Simulation summary

GaTa4Te2Se2S4 (Imm2) | r²SCAN+SOC (remark: doubtful: the cell and its end members may not have kept one structure) | energy of mixing from Ta4GaTe4S4 and Ta4GaSe4S4 in the F-43m structure: 8.477 meV/atom
Ta4GaTeSe3S4 (R3m) | r2SCAN (remark: doubtful: the cell and its end members may not have kept one structure) | energy of mixing from Ta4GaTe4S4 and Ta4GaSe4S4 in the F-43m structure: 3.572 meV/atom